Computed values

[MACE-MPA-0 (machine-learned potential)] Hf4TaN4 (I4/m, #87), (100) surface plane, slab thickness = 14.0 Å: E_surf = 1.9 J/m²
[GAM] SrCoAsO6 (P312), (11-20) surface, 9.7 Å film (remark: doubtful: it includes the strain energy of another functional's geometry): E_surf = 0.5 J/m²
[r2SCAN+D3(BJ)] KRhSe2 (R3m, #160), (11-20) surface plane, slab thickness = 5.7 Å: E_surf = 0.9 J/m²
[GGA-PBEsol] PtAuGa2 (Pmc21, #26), (010) surface plane, slab thickness = 12.7 Å: E_surf = 1.4 J/m²
[DFT-LDA] SrPdSi3 (I4mm), (100) surface, 10.7 Å film (remark: doubtful: it includes the strain energy of another functional's geometry): E_surf = 1.1 J/m²
[vdW-DF3-opt1] Y2CuAl3 (Cm, #8), (010) surface plane, slab thickness = 11.1 Å (remark: doubtful: it includes the strain energy of another functional's geometry): E_surf = 1.5 J/m²
[GGA-PBEsol] ScPdP (Pnma, #62), (010) surface plane, slab thickness = 7.6 Å: E_surf = 1.9 J/m²
[HSE] Au8Ga3Sn2 (C2/m, #12), (100) surface plane, slab thickness = 6.7 Å (remark: doubtful: it includes the strain energy of another functional's geometry): E_surf = 0.7 J/m²
[r²SCAN] SmTlS2 (R-3m), (11-20) surface, 4.1 Å film (remark: doubtful: it includes the strain energy of another functional's geometry): E_surf = 0.5 J/m²
[rMS-RPBEl] Y2PdAs2 (P63mc), (11-20) surface, 4.2 Å film (remark: doubtful: it includes the strain energy of another functional's geometry): E_surf = 1.1 J/m²
[GGA-PBEsol] barium polonide (Fm-3m, #225), (110) surface plane, slab thickness = 5.0 Å: E_surf = 0.4 J/m²
[HSE] InGa4P2As3 (I-4m2, #119), (100) surface plane, slab thickness = 8.0 Å: E_surf = 0.7 J/m²
[HSE] ScPd7Ge2 (I4/mmm), (100) surface, 6.0 Å film (remark: doubtful: it includes the strain energy of another functional's geometry): E_surf = 1.4 J/m²
[SG4] Sn4SbP2 (R-3m), (10-11) surface, 10.5 Å film (remark: doubtful: it includes the strain energy of another functional's geometry): E_surf = 0.5 J/m²
[HISS] La2ZnPtO6 (P21/c), (010) surface, 8.6 Å film (remark: doubtful: it includes the strain energy of another functional's geometry): E_surf = 1.6 J/m²
[GGA-PBEsol] ScNi2Ge3 (I4/mmm, #139), (001) surface plane, slab thickness = 11.9 Å: E_surf = 1.3 J/m²